DFT results

[HSE] Cu2InAlSe4 (I-4, no. 82): V/N = 23.4 Å^3/atom
[GGA-PBEsol] BaMg3Te4 (Pm-3m, no. 221): V/N = 31.2 Å^3/atom
[r²SCAN] In3BN2P2 (P-4m2, no. 115): V/N = 16.8 Å^3/atom
[TPSS] CaY2P (R-3m, no. 166): V/N = 31.5 Å^3/atom
[MACE-MPA-0 (machine-learned potential)] La6AsP3 (Cm, no. 8): V/N = 32.5 Å^3/atom
[GGA-PBEsol] LaAuSn (P63mc), -1% biaxial strain in the (0001) plane: V/N = 25.1 Å^3/atom
[r2SCAN+D3(BJ)] Al5P2As3 (I-4m2): V/N = 21.6 Å^3/atom
[GGA-PBEsol] Ga2BiPO8 (Cmmm, no. 65): V/N = 10.1 Å^3/atom